{"formula": "InGaZnO4 in the amorphous state", "case": "Zn atom (bonded to 4 O at 1.94 to 1.99 Å), defect-free quenched configuration #7", "xc": "r2SCAN with semicore states", "remark": "such values missed their lab check; a learned potential made the glass", "C_Q (e²qQ/h) of ⁶⁷Zn [MHz]": 17.5}